clinopyroxene-type LiVO3 / r²SCAN / formation energy -2.53 eV/atom
hexagonal AcRh3B2 (actinium rhodium boride) (space group P6/mmm, no. 191) / r²SCAN / formation energy -0.63 eV/atom
LiCaMg (space group Cmcm) / r²SCAN / formation energy -0.08 eV/atom
monoclinic Be(N3)Br (space group C2/m, no. 12) / r2SCAN+rVV10 / formation energy -0.26 eV/atom
orthorhombic KBaNiGe (potassium barium nickel germanide) (space group Cmcm, no. 63) / r²SCAN / formation energy -0.37 eV/atom
cubic LiAgTe (lithium silver telluride) (space group F-43m, no. 216) / r2SCAN+rVV10 / formation energy -0.61 eV/atom
Na2Sn2O3 (space group Pmn21) / r²SCAN / formation energy -1.54 eV/atom
hexagonal Li-Cd-Ga compound LiCdGa4 (space group P-6m2, no. 187) / r²SCAN / formation energy -0.10 eV/atom
orthorhombic CsCuS (cesium copper sulfide) (space group Cmcm, no. 63) / HSE06 / formation energy -0.89 eV/atom
LiY2Zn2 (space group P4/mbm) / r²SCAN / formation energy -0.24 eV/atom
tetragonal K2SbTe3 (space group P4/nmm, no. 129) / r2SCAN+rVV10 / formation energy -0.56 eV/atom
orthorhombic Pb2MgSe3 (lead magnesium selenide) (space group Imm2, no. 44) / rev-vdW-DF2 / formation energy -0.76 eV/atom